Computed values

Within DFT (r2SCAN), TaBiOF6 (space group Pnma) is found to have a volumetric mass density of 6.76 g/cm^3, a ΔE vs. competing phases of 28 meV atom⁻¹ and an E_coh per atom of 5.07 eV atom⁻¹.